Compound; Case; Theory; Remark; Result
P-doped 4H-SiC (P6₃mc, 1.3×10²¹ cm⁻³, 2.78% of C sites substituted); neutral dopant in a periodic supercell, hexagonal site with 4 Si neighbors, undoped r2SCAN lattice parameters, 3m site symmetry, without SOC; HSE06 on r²SCAN geometries; "this method missed its lab check; another form is close in energy, and other methods may prefer it"; "EF relative to the VB edge 3.312 eV; conduction-electron optical mass m_opt 0.432 m_e; intraband plasma frequency 2.07 eV"
tantalum-doped P6₃mc ZnO with 2.08% substitution on the zinc sublattice (8.8×10²⁰ dopant atoms/cm³); non-SOC calculation, ordered array of charge-neutral dopants, undoped r2SCAN cell parameters, dopant point group 3m; TASK on r²SCAN geometries; the same calculation in HSE06 missed its lab check; "EF relative to the VB edge 3.206 eV; shift of the absorption edge to higher energy 1.258 eV; conduction-electron optical mass m_opt 0.507 m_e; intraband plasma frequency 1.55 eV"
monoclinic β-Ga2O3 (C2/m) with 2.5% of the Ga atoms replaced by Sn (9.5×10²⁰ cm⁻³); uncharged dopants in a regular array, each next to 6 oxygen atoms, r2SCAN lattice as before doping, SOC ignored; DFT-r2SCAN; the same calculation in HSE06 missed its lab check; "EF relative to the VB edge 3.939 eV; shift of the absorption edge to higher energy 0.981 eV; conduction-electron optical mass m_opt 0.428 m_e; intraband plasma frequency 1.75 eV"
indium-doped P6₃mc ZnO with 2.08% substitution on the zinc sublattice (8.8×10²⁰ dopant atoms/cm³); periodic dopants in the neutral charge state, lattice vectors of the r2SCAN-relaxed undoped host, spin-orbit effects omitted; LAK on r²SCAN geometries; the same calculation in HSE06 missed its lab check; "EF relative to the VB edge 2.370 eV; shift of the absorption edge to higher energy 1.024 eV; conduction-electron optical mass m_opt 0.445 m_e; intraband plasma frequency 1.65 eV"
In2O3:Hf (Ia-3, [Hf] = 9.5×10²⁰ cm⁻³, 3.12% of In sites); neutral dopants periodically arranged on sites of symmetry 2 with 6-fold oxygen coordination, undoped lattice constants from r2SCAN, SOC omitted; LAK on r²SCAN geometries; "the same calculation in HSE06 missed its lab check; another form is close in energy, and other methods may prefer it"; "EF relative to the VB edge 3.135 eV; shift of the absorption edge to higher energy 1.233 eV; conduction-electron optical mass m_opt 0.401 m_e; intraband plasma frequency 1.81 eV"
SnO2 (P42/mnm) with W on 2.08% of the Sn sites (5.7×10²⁰ cm⁻³); periodic array of neutral dopants, at the undoped r2SCAN lattice, no spin-orbit coupling; LAK on r²SCAN geometries; the same calculation in HSE06 missed its lab check; "EF relative to the VB edge 3.074 eV; shift of the absorption edge to higher energy 1.018 eV; conduction-electron optical mass m_opt 0.358 m_e; intraband plasma frequency 1.49 eV"
As-doped 3C-SiC (F-43m) with 6.25% of the Si sites substituted (3.0×10²¹ cm⁻³); periodic dopants in the neutral charge state, lattice vectors of the r2SCAN-relaxed undoped host, spin-orbit effects omitted; HSE06 on r²SCAN geometries; this method missed its lab check; "EF relative to the VB edge 3.130 eV; conduction-electron optical mass m_opt 0.404 m_e; intraband plasma frequency 3.21 eV"
P-4m2 Si3Ge with 2.08% of the Si atoms replaced by P (7.5×10²⁰ cm⁻³); ordered alloy, periodic array of neutral dopants, site beside 4 Si, at the undoped r2SCAN lattice, site symmetry -42m, no spin-orbit coupling; TASK on r²SCAN geometries; "the same calculation in HSE06 missed its lab check; another form is close in energy, and other methods may prefer it; the sampled k-points may miss some valleys"; "EF relative to the VB edge 1.193 eV; conduction-electron optical mass m_opt 0.444 m_e; intraband plasma frequency 1.53 eV"
ZnO (P63mc) with Si on 2.78% of the Zn sites (1.2×10²¹ cm⁻³); periodic array of neutral dopants, at the undoped r2SCAN lattice, no spin-orbit coupling; HSE06 on r²SCAN geometries; this method missed its lab check; "EF relative to the VB edge 3.943 eV; shift of the absorption edge to higher energy 1.653 eV; conduction-electron optical mass m_opt 0.521 m_e; intraband plasma frequency 2.50 eV"
ZnO (P63mc) with In on 6.25% of the Zn sites (2.6×10²¹ cm⁻³); periodic array of neutral dopants, at the undoped r2SCAN lattice, no spin-orbit coupling; LAK on r²SCAN geometries; "the same calculation in HSE06 missed its lab check; the Fermi level is uncertain"; "EF relative to the VB edge 2.849 eV; shift of the absorption edge to higher energy 1.612 eV"
diamond-structure Ge (Fd-3m) in which Bi replaces 1.56% of the atoms (N_Bi = 6.8×10²⁰ cm⁻³); periodic neutral impurities, r2SCAN lattice of the undoped host, spin-orbit coupling neglected, conduction band minimum taken at the L point; TASK on r²SCAN geometries; "the same calculation in HSE06 missed its lab check; the sampled k-points may miss some valleys"; "EF relative to the VB edge 1.139 eV; shift of the absorption edge to higher energy 0.476 eV; conduction-electron optical mass m_opt 0.175 m_e; intraband plasma frequency 2.32 eV"
Bi-doped SiGe (F-43m, 6.25% of Si sites substituted, 1.5×10²¹ cm⁻³); neutral dopants arranged periodically in an ordered alloy, fixed undoped r2SCAN cell, without spin-orbit interaction; TASK on r²SCAN geometries; "the same calculation in HSE06 missed its lab check; the band is ill-defined at some k-points; the sampled k-points may miss some valleys"; "EF relative to the VB edge 1.331 eV; conduction-electron optical mass m_opt 0.387 m_e; intraband plasma frequency 2.29 eV"
GaN (P63mc) with Sn on 2.08% of the Ga sites (9.2×10²⁰ cm⁻³); periodic array of neutral dopants, at the undoped r2SCAN lattice, no spin-orbit coupling; LAK on r²SCAN geometries; the same calculation in HSE06 missed its lab check; "EF relative to the VB edge 3.664 eV; shift of the absorption edge to higher energy 1.120 eV; conduction-electron optical mass m_opt 0.442 m_e; intraband plasma frequency 1.69 eV"
monoclinic β-Ga2O3 (C2/m) with 8.33% of the Ga atoms replaced by Ta (3.2×10²¹ cm⁻³); uncharged dopants in a regular array, each next to 6 oxygen atoms, r2SCAN lattice as before doping, SOC ignored; LAK on r²SCAN geometries; "the same calculation in HSE06 missed its lab check; dopant states pin the Fermi level, so the carrier count is an estimate"; "EF relative to the VB edge 4.961 eV; shift of the absorption edge to higher energy 1.718 eV; conduction-electron optical mass m_opt 0.543 m_e; intraband plasma frequency 2.23 eV"
InGaZnO4 (R3m) doped with hydrogen to 7.7×10²⁰ atoms/cm³ (1.56% of the oxygen sites); crystal with Ga and Zn in separate layers, periodic array of neutral dopants, site beside 1 Ga and 3 Zn, at the undoped r2SCAN lattice, no spin-orbit coupling; TASK on r²SCAN geometries; "the same calculation in HSE06 missed its lab check; the Fermi level is uncertain"; "EF relative to the VB edge 3.594 eV; shift of the absorption edge to higher energy 0.926 eV"
Bi-doped SiGe (F-43m, 3.7×10²⁰ cm⁻³, 1.56% of Si sites substituted); neutral dopants arranged periodically in an ordered alloy, fixed undoped r2SCAN cell, without spin-orbit interaction; DFT-r2SCAN; the same calculation in HSE06 missed its lab check; "EF relative to the VB edge 0.879 eV; conduction-electron optical mass m_opt 0.349 m_e; intraband plasma frequency 1.20 eV"